Computed values

[DFT (r2SCAN)] Y2Ni2In (Cmmm): bulk modulus K = 84 GPa